First-principles data

Trimethoxy(propyl)silane adsorbed on bare Pt(111) (1.07 nm² cell) was studied in transition-state theory on r2SCAN+rVV10 (remark: its electronic state is in doubt), where its Arrhenius activation energy for molecular desorption (250 °C) equals 1.43 eV, its log10(ν_des / s⁻¹) for desorption of the intact molecule at 250 °C equals 19.7, its log10 k_des (k_des in s⁻¹) for desorption of the intact molecule at 150 °C equals 2.7, its log10 k_des (k_des in s⁻¹) for desorption of the intact molecule at 250 °C equals 6.0, its log10 k_des (k_des in s⁻¹) for desorption of the intact molecule at 350 °C equals 8.2 and its log10 k_des (k_des in s⁻¹) for desorption of the intact molecule at 450 °C equals 9.7.

RuO4 adsorbed on a full inhibitor layer of benzotriazole (bound by benzotriazole + NH2* → C6H4N3* + NH3; 3.4 per nm²) on NH2/NH-terminated amorphous Si3N4 (4.3 NH2/nm², 4.3 NH/nm²) (lateral cell area: 1.16 nm²) was studied in transition-state theory on r2SCAN+rVV10 (remark: not checked against measurements; one patch of a glass that a learned potential made; the slab has a lower form; with estimated vibrations), where its Arrhenius activation energy for molecular desorption (250 °C) equals 0.62 eV, its log10(ν_des / s⁻¹) for desorption of the intact molecule at 250 °C equals 15.4, its log10 k_des (k_des in s⁻¹) for desorption of the intact molecule at 150 °C equals 8.0, its log10 k_des (k_des in s⁻¹) for desorption of the intact molecule at 250 °C equals 9.4 and its log10 k_des (k_des in s⁻¹) for desorption of the intact molecule at 350 °C equals 10.4.

Phenol adsorbed on amorphous SiO2 with 4.1×10¹⁴ OH/cm² (lateral cell area: 1.45 nm²) was studied in transition-state theory on optB88-vdW//r2SCAN+rVV10 (remark: not checked against measurements; one patch of a glass that a learned potential made; the reference surface relaxed to a lower form; the slab has a lower form), where its Arrhenius activation energy for molecular desorption (250 °C) equals 1.21 eV, its log10 k_des (k_des in s⁻¹) for desorption of the intact molecule at 150 °C equals 3.7, its log10 k_des (k_des in s⁻¹) for desorption of the intact molecule at 250 °C equals 6.5, its log10 k_des (k_des in s⁻¹) for desorption of the intact molecule at 350 °C equals 8.3 and its log10 k_des (k_des in s⁻¹) for desorption of the intact molecule at 450 °C equals 9.6.

Tetrakis(tert-butoxo)hafnium adsorbed on a full inhibitor layer of (dimethylamino)trimethylsilane (bound by SiMe3(NMe2) → SiC5H14N* + ½ H2; 1.9 per nm²), less one molecule per cell, on Ru(0001) (clean surface) (lateral cell area: 1.57 nm²) was studied in transition-state theory on optB88-vdW//r2SCAN+rVV10 (remark: not checked against measurements; the inhibitors move aside, over an unknown barrier; with estimated vibrations), where its Arrhenius activation energy for molecular desorption (250 °C) equals 1.39 eV, its log10 k_des (k_des in s⁻¹) for desorption of the intact molecule at 150 °C equals 4.2, its log10 k_des (k_des in s⁻¹) for desorption of the intact molecule at 250 °C equals 7.4 and its log10 k_des (k_des in s⁻¹) for desorption of the intact molecule at 350 °C equals 9.6.

Dicarbonyl(methylcyclopentadienyl)(nitrosyl)molybdenum adsorbed on a full inhibitor layer of bis(dimethylamino)dimethylsilane (bound by SiMe2(NMe2)2 → SiC4H12N* + C2H6N*; 1.3 per nm²), less one molecule per cell, on W(110) (clean surface) (lateral cell area: 1.48 nm²) was studied in transition-state theory on rev-vdW-DF2//r2SCAN+rVV10 (remark: not checked against measurements; with estimated vibrations), where its Arrhenius activation energy for molecular desorption (250 °C) equals 4.21 eV, its log10 k_des (k_des in s⁻¹) for desorption of the intact molecule at 150 °C equals -28.1, its log10 k_des (k_des in s⁻¹) for desorption of the intact molecule at 250 °C equals -18.5 and its log10 k_des (k_des in s⁻¹) for desorption of the intact molecule at 350 °C equals -12.0.

Bis(cyclopentadienyl)dihydridomolybdenum adsorbed on amorphous TiO2 with 4.1×10¹⁴ OH/cm² (lateral cell area: 1.46 nm²) was studied in transition-state theory on r2SCAN+rVV10 (remark: not checked against measurements; one patch of a glass that a learned potential made), where its Arrhenius activation energy for molecular desorption (250 °C) equals 1.21 eV, its log10(ν_des / s⁻¹) for desorption of the intact molecule at 250 °C equals 17.2, its log10 k_des (k_des in s⁻¹) for desorption of the intact molecule at 150 °C equals 2.9, its log10 k_des (k_des in s⁻¹) for desorption of the intact molecule at 250 °C equals 5.6, its log10 k_des (k_des in s⁻¹) for desorption of the intact molecule at 350 °C equals 7.5 and its log10 k_des (k_des in s⁻¹) for desorption of the intact molecule at 450 °C equals 8.8.

Within transition-state theory on optB88-vdW//r2SCAN+rVV10, phenol adsorbed on clean (100) surface of TiN (lateral cell area: 1.16 nm²) (remark: not checked against measurements) is found to have an Arrhenius activation energy for molecular desorption (250 °C) of 0.98 eV, a log10 k_des (k_des in s⁻¹) for desorption of the intact molecule at 150 °C of 5.6, a log10 k_des (k_des in s⁻¹) for desorption of the intact molecule at 250 °C of 7.8, a log10 k_des (k_des in s⁻¹) for desorption of the intact molecule at 350 °C of 9.3 and a log10 k_des (k_des in s⁻¹) for desorption of the intact molecule at 450 °C of 10.4.

Tetrakis(ethylmethylamido)hafnium adsorbed on model native oxide of Cu: Cu2O(100), bridging OH coverage 5.6 per nm² (lateral cell area: 1.43 nm²) was studied in transition-state theory on rev-vdW-DF2//r2SCAN+rVV10 (remark: not checked against measurements), where its Arrhenius activation energy for molecular desorption (250 °C) equals 1.04 eV, its log10 k_des (k_des in s⁻¹) for desorption of the intact molecule at 150 °C equals 9.3 and its log10 k_des (k_des in s⁻¹) for desorption of the intact molecule at 250 °C equals 11.7.

Within transition-state theory on rev-vdW-DF2//r2SCAN+rVV10, bis(acetylacetonato)dioxomolybdenum adsorbed on Mo(110) (clean surface) (lateral cell area: 1.54 nm²) (remark: this method missed its lab check on desorption; the adsorbed molecule has a nearly broken bond) is found to have an Arrhenius activation energy for molecular desorption (250 °C) of 5.75 eV, a log10 k_des (k_des in s⁻¹) for desorption of the intact molecule at 150 °C of -46.1, a log10 k_des (k_des in s⁻¹) for desorption of the intact molecule at 250 °C of -32.9, a log10 k_des (k_des in s⁻¹) for desorption of the intact molecule at 350 °C of -24.1 and a log10 k_des (k_des in s⁻¹) for desorption of the intact molecule at 450 °C of -17.7.

Within transition-state theory on HSE06-D3(BJ)//r2SCAN+rVV10, HfCl4 adsorbed on a full inhibitor layer of butanethiol (bound by BuSH + OH* → C4H9S* + H2O; 5.2 per nm²), less one molecule per cell, on amorphous InGaZnO4 with 6.9×10¹⁴ OH/cm² (lateral cell area: 1.16 nm²) (remark: not checked against measurements; one patch of a glass that a learned potential made; the slab has a lower form; with estimated vibrations) is found to have an Arrhenius activation energy for molecular desorption (250 °C) of 1.05 eV, a log10 k_des (k_des in s⁻¹) for desorption of the intact molecule at 150 °C of 6.5, a log10 k_des (k_des in s⁻¹) for desorption of the intact molecule at 250 °C of 8.9 and a log10 k_des (k_des in s⁻¹) for desorption of the intact molecule at 350 °C of 10.5.

H2 adsorbed on amorphous HfO2 with 6.7 OH nm⁻² after the reaction O-H* + MoO2Cl2 → O-MoO2Cl* + HCl (lateral cell area: 1.19 nm²) was studied in transition-state theory on rev-vdW-DF2//r2SCAN+rVV10 (remark: not checked against measurements; one patch of a glass that a learned potential made), where its Arrhenius activation energy for molecular desorption (250 °C) equals 0.00 eV, its log10 k_des (k_des in s⁻¹) for desorption of the intact molecule at 150 °C equals 12.7, its log10 k_des (k_des in s⁻¹) for desorption of the intact molecule at 250 °C equals 12.7, its log10 k_des (k_des in s⁻¹) for desorption of the intact molecule at 350 °C equals 12.7 and its log10 k_des (k_des in s⁻¹) for desorption of the intact molecule at 450 °C equals 12.7.

Within transition-state theory on rev-vdW-DF2//r2SCAN+rVV10, tetrakis(dimethylamido)hafnium adsorbed on Mo native oxide, modeled as a-MoO3 with 4.1 OH/nm² (lateral cell area: 1.46 nm²) (remark: not checked against measurements; an electron probably moves on adsorption; one patch of a glass that a learned potential made) is found to have an Arrhenius activation energy for molecular desorption (250 °C) of 1.69 eV, a log10 k_des (k_des in s⁻¹) for desorption of the intact molecule at 150 °C of 0.3, a log10 k_des (k_des in s⁻¹) for desorption of the intact molecule at 250 °C of 4.1, a log10 k_des (k_des in s⁻¹) for desorption of the intact molecule at 350 °C of 6.7 and a log10 k_des (k_des in s⁻¹) for desorption of the intact molecule at 450 °C of 8.6.

Tricarbonyl(2,3-dimethylbutadiene)ruthenium adsorbed on Co(0001) (clean surface) (lateral cell area: 0.84 nm²) was studied in transition-state theory on rev-vdW-DF2//r2SCAN+rVV10 (remark: this method missed its lab check on desorption), where its Arrhenius activation energy for molecular desorption (250 °C) equals 2.53 eV, its log10 k_des (k_des in s⁻¹) for desorption of the intact molecule at 150 °C equals -10.1, its log10 k_des (k_des in s⁻¹) for desorption of the intact molecule at 250 °C equals -4.3, its log10 k_des (k_des in s⁻¹) for desorption of the intact molecule at 350 °C equals -0.4 and its log10 k_des (k_des in s⁻¹) for desorption of the intact molecule at 450 °C equals 2.4.

Dicarbonyl(cyclopentadienyl)(ethyl)ruthenium adsorbed on amorphous Al2O3 with 7.2×10¹⁴ OH/cm² (lateral cell area: 1.11 nm²) was studied in transition-state theory on HSE06-D3(BJ)//r2SCAN+rVV10 (remark: not checked against measurements; includes a surface proton's move; one patch of a glass that a learned potential made; the slab has a lower form), where its Arrhenius activation energy for molecular desorption (250 °C) equals 0.92 eV, its log10 k_des (k_des in s⁻¹) for desorption of the intact molecule at 150 °C equals 7.5, its log10 k_des (k_des in s⁻¹) for desorption of the intact molecule at 250 °C equals 9.6, its log10 k_des (k_des in s⁻¹) for desorption of the intact molecule at 350 °C equals 11.0 and its log10 k_des (k_des in s⁻¹) for desorption of the intact molecule at 450 °C equals 12.0.

Mo(CO)6 adsorbed on hydroxylated m-ZrO2(-111) with 4.5 bridging OH/nm² (lateral cell area: 1.33 nm²) was studied in transition-state theory on HSE06-D3(BJ)//r2SCAN+rVV10 (remark: not checked against measurements), where its Arrhenius activation energy for molecular desorption (250 °C) equals 0.72 eV, its log10 k_des (k_des in s⁻¹) for desorption of the intact molecule at 150 °C equals 8.5, its log10 k_des (k_des in s⁻¹) for desorption of the intact molecule at 250 °C equals 10.1, its log10 k_des (k_des in s⁻¹) for desorption of the intact molecule at 350 °C equals 11.2 and its log10 k_des (k_des in s⁻¹) for desorption of the intact molecule at 450 °C equals 12.0.

Within transition-state theory on optB88-vdW//r2SCAN+rVV10, MoCl5 adsorbed on bare Cu(111) (0.88 nm² cell) (remark: not checked against measurements) is found to have an Arrhenius activation energy for molecular desorption (250 °C) of 2.58 eV, a log10 k_des (k_des in s⁻¹) for desorption of the intact molecule at 150 °C of -13.3, a log10 k_des (k_des in s⁻¹) for desorption of the intact molecule at 250 °C of -7.4, a log10 k_des (k_des in s⁻¹) for desorption of the intact molecule at 350 °C of -3.4 and a log10 k_des (k_des in s⁻¹) for desorption of the intact molecule at 450 °C of -0.6.